Simulation summary

When the gas-phase dissociative electron attachment e⁻ + BMe3(NHMe2) → BMe2(NHMe2) + CH3⁻ is calculated with r²SCAN-D4//ωB97X-D3(BJ) (remark: not checked against measurements), the thermodynamic threshold energy at 0 K is 3.83 eV.
We ran r²SCAN-D4//ωB97X-D3(BJ) on the gas-phase ion-pair formation e⁻ + YCp2H → YCp2⁺ + H⁻ + e⁻ (remark: not checked against measurements) and found that its thermodynamic threshold energy at 0 K is 7.19 eV.
When the gas-phase dissociative ionization e⁻ + IrCp(vtms) → IrCp⁺ + SiMe3(vinyl) + 2 e⁻ (vtms: vinyltrimethylsilane) is calculated with PBE0-D3(BJ)//ωB97X-D3(BJ) (remark: not checked against measurements), the thermodynamic threshold energy at 0 K is 9.99 eV.
When the gas-phase ion-pair formation e⁻ + ZrCl3(hmds) → ZrCl2(hmds)⁺ (rearranged) + Cl⁻ + e⁻ (hmds: bis(trimethylsilyl)amido) is calculated with B2GP-PLYP-D3(BJ)//ωB97X-D3(BJ) (remark: not checked against measurements), the thermodynamic threshold energy at 0 K is 7.08 eV.
We ran CCSD(T)//ωB97X-D3(BJ) on the gas-phase dissociative electron attachment e⁻ + MoCpH(CO) → MoCpH⁻ + CO (remark: not checked against measurements; some of this molecule's thresholds have a large triples correction) and found that its thermodynamic threshold energy at 0 K is 0.96 eV.
When the gas-phase dissociative ionization e⁻ + TaF4(NiPr2) → TaF3(NiPr2) + F⁺ + 2 e⁻ is calculated with PBE0-D3(BJ)//ωB97X-D3(BJ) (remark: not checked against measurements), the thermodynamic threshold energy at 0 K is 23.29 eV.
We ran CCSD(T)//ωB97X-D3(BJ) on the gas-phase electron-impact dissociative ionization e + SiCl₃(OAc) → SiCl₃⁺ + OAc + 2e (remark: not checked against measurements) and found that its thermodynamic threshold energy at 0 K is 12.93 eV.
We ran CCSD(T)//ωB97X-D3(BJ) on dissociative ionization of gaseous MoO₂Cl₂(OH₂) into MoO₂Cl(OH₂) + Cl⁺ + 2 e⁻ by electron impact (remark: not checked against measurements; some of this molecule's thresholds have a large triples correction) and found that its thermodynamic threshold energy at 0 K is 16.51 eV.
When the gas-phase dissociative ionization e⁻ + HfCl(NMe2)2 → HfCl(NMe2) + NMe2⁺ (rearranged) + 2 e⁻ is calculated with ωB97M-V//ωB97X-D3(BJ) (remark: not checked against measurements; the spin-orbit correction may lower a closed shell slightly too much), the thermodynamic threshold energy at 0 K is 9.55 eV.
When the gas-phase ion-pair formation e⁻ + GaH2(NMe2) → GaH2⁻ + NMe2⁺ (rearranged) + e⁻ is calculated with ωB97M-V//ωB97X-D3(BJ) (remark: not checked against measurements), the thermodynamic threshold energy at 0 K is 7.98 eV.
When the gas-phase dissociative electron attachment e⁻ + AsMe2(OiPr) → AsMe2⁻ + OiPr is calculated with ωB97M-V//ωB97X-D3(BJ) (remark: not checked against measurements), the thermodynamic threshold energy at 0 K is 2.47 eV.
We ran ωB97M-V//ωB97X-D3(BJ) on the gas-phase dissociative electron attachment e⁻ + WCl4(OiPr)2 → WCl4(OiPr)⁻ + OiPr (remark: not checked against measurements; far from the other functionals) and found that its thermodynamic threshold energy at 0 K is -0.13 eV.
When the gas-phase dissociative electron attachment e⁻ + V(vinyl)4 → V(vinyl)3⁻ (rearranged) + C2H3 is calculated with B2GP-PLYP-D3(BJ)//ωB97X-D3(BJ) (remark: not checked against measurements), the thermodynamic threshold energy at 0 K is 1.34 eV.
When the gas-phase dissociative electron attachment e⁻ + La(allyl)3 → La(allyl)2 + allyl⁻ is calculated with ωB97M-V//ωB97X-D3(BJ) (remark: not checked against measurements), the thermodynamic threshold energy at 0 K is 2.62 eV.
We ran CCSD(T)//ωB97X-D3(BJ) on the gas-phase dissociative ionization e⁻ + ScCl2(NHtBu) → ScCl(NHtBu)⁺ + Cl + 2 e⁻ (remark: not checked against measurements) and found that its thermodynamic threshold energy at 0 K is 11.15 eV.
When the gas-phase dissociative ionization e⁻ + VH(NHMe)3 → VH(NHMe)2 + NHMe⁺ (rearranged) + 2 e⁻ is calculated with CCSD(T)//ωB97X-D3(BJ) (remark: not checked against measurements; some of this molecule's thresholds have a large triples correction), the thermodynamic threshold energy at 0 K is 9.36 eV.
We ran ωB97M-V//ωB97X-D3(BJ) on the gas-phase dissociative electron attachment e⁻ + MnCp(CO)2(NCMe) → MnCp(CO)(NCMe)⁻ (rearranged) + CO (NCMe: acetonitrile) (remark: not checked against measurements; the double hybrid and the other functionals disagree; a ground state's spin is unsure; spin-contaminated) and found that its thermodynamic threshold energy at 0 K is 0.51 eV.
When the gas-phase loss of neutral Cl from WOCl₄(py) on electron-impact ionization, giving WOCl₃(py)⁺ and 2 outgoing electrons (py: pyridine) is calculated with PBE0-D3(BJ)//ωB97X-D3(BJ) (remark: not checked against measurements), the thermodynamic threshold energy at 0 K is 9.77 eV.
When dissociative electron attachment to gas-phase FeF(CO)₃ yielding Fe(CO)₃⁻ + F is calculated with CCSD(T)//ωB97X-D3(BJ) (remark: not checked against measurements; a large triples correction; a ground state's spin is unsure; spin-contaminated), the thermodynamic threshold energy at 0 K is 2.71 eV.
We ran CCSD(T)//ωB97X-D3(BJ) on the production of OCH₂CF₃⁻ plus AlCl₂ by dissociative attachment of a free electron to vapor-phase AlCl₂(OCH₂CF₃) (remark: not checked against measurements) and found that its thermodynamic threshold energy at 0 K is 2.62 eV.
When the gas-phase dissociative ionization e⁻ + S(NHMe)(NEtMe) → S(NEtMe) + NHMe⁺ (rearranged) + 2 e⁻ is calculated with PBE0-D3(BJ)//ωB97X-D3(BJ) (remark: not checked against measurements), the thermodynamic threshold energy at 0 K is 8.26 eV.
We ran CCSD(T)//ωB97X-D3(BJ) on the gas-phase dissociative electron attachment e⁻ + PhNMe2 → Ph⁻ + NMe2 (parent molecule: N,N-dimethylaniline) (remark: not checked against measurements) and found that its thermodynamic threshold energy at 0 K is 2.89 eV.
When the gas-phase dissociative electron attachment e⁻ + MoO2H(iPr-amd) → MoO2H + iPr-amd⁻ (iPr-amd: N,N'-diisopropylacetamidinato) is calculated with PBE0-D3(BJ)//ωB97X-D3(BJ) (remark: not checked against measurements), the thermodynamic threshold energy at 0 K is 2.82 eV.
We ran PBE0-D3(BJ)//ωB97X-D3(BJ) on the gas-phase ion-pair formation e⁻ + Sc(NH2)(OEt)2 → Sc(OEt)2⁺ + NH2⁻ + e⁻ (remark: not checked against measurements) and found that its thermodynamic threshold energy at 0 K is 9.16 eV.
When the gas-phase dissociative ionization e⁻ + MnCp(CO)2(NH3) → MnCp(CO)(NH3)⁺ + CO + 2 e⁻ is calculated with B2GP-PLYP-D3(BJ)//ωB97X-D3(BJ) (remark: not checked against measurements; a ground state's spin is unsure), the thermodynamic threshold energy at 0 K is 7.93 eV.
When the gas-phase ion-pair formation e⁻ + VH(NHMe)3 → V(NHMe)3⁺ + H⁻ + e⁻ is calculated with ωB97M-V//ωB97X-D3(BJ) (remark: not checked against measurements), the thermodynamic threshold energy at 0 K is 7.95 eV.
We ran PBE0-D3(BJ)//ωB97X-D3(BJ) on the gas-phase dissociative electron attachment e⁻ + ZrCl3(NiPr2) → ZrCl3 + NiPr2⁻ (remark: not checked against measurements) and found that its thermodynamic threshold energy at 0 K is 3.24 eV.
When the gas-phase dissociative electron attachment e⁻ + Co(vtms)(CO)2(NO) → Co(vtms)(CO)2⁻ + NO (vtms: vinyltrimethylsilane) is calculated with PBE0-D3(BJ)//ωB97X-D3(BJ) (remark: not checked against measurements; the double hybrid and the other functionals disagree), the thermodynamic threshold energy at 0 K is -0.14 eV.
We ran ωB97M-V//ωB97X-D3(BJ) on the gas-phase dissociative ionization e⁻ + PtCp2 → PtCp⁺ + Cp + 2 e⁻ (remark: not checked against measurements; a ground state's spin is unsure) and found that its thermodynamic threshold energy at 0 K is 10.43 eV.
When the gas-phase ion-pair formation e⁻ + SnMe(NMe2) → SnMe⁻ + NMe2⁺ (rearranged) + e⁻ is calculated with r²SCAN-D4//ωB97X-D3(BJ) (remark: not checked against measurements), the thermodynamic threshold energy at 0 K is 7.52 eV.
We ran PBE0-D3(BJ)//ωB97X-D3(BJ) on the gas-phase dissociative ionization e⁻ + Pt(MeCp)Me2(NH2) → PtMe2(NH2) + MeCp⁺ + 2 e⁻ (remark: not checked against measurements; a ground state's spin is unsure) and found that its thermodynamic threshold energy at 0 K is 10.38 eV.
We ran PBE0-D3(BJ)//ωB97X-D3(BJ) on the gas-phase dissociative ionization e⁻ + Al(NMe2)2 → Al(NMe2) + NMe2⁺ (rearranged) + 2 e⁻ (remark: not checked against measurements) and found that its thermodynamic threshold energy at 0 K is 7.86 eV.